Calculated properties

compound; space group; system; method; remark; result
orthorhombic Al1 Pd1 Zr1; Amm2; -; DFT (PBEsol); the magnetic order is undecided; "maximum on-site magnetic moment 0.20 μ_B; μ_0M_s 0.05 T; abs((N_↑ − N_↓)/(N_↑ + N_↓)) at E_F 14 %; FM stabilisation energy against the most favourable competing order 1 meV per magnetic atom"
tetragonal K1 Nb2 O6 Sr1; P4/mmm; (001) face; r²SCAN+rVV10; -; surface energy per unit area 1.35 J/m²